formula, symmetry, theory, remark, mixing energy relative to LaTe and PbTe in the Fm-3m structure [meV atom⁻¹]
La3PbTe4, Pm-3m, PBEsol, doubtful, 35.02